DFT results

G₀W₀@r2SCAN gives hexagonal KNbSe₂ (space group No. 194) (start: r²SCAN) an excess of the least direct gap over the band gap by G0W0 from r2SCAN of 0.30 eV.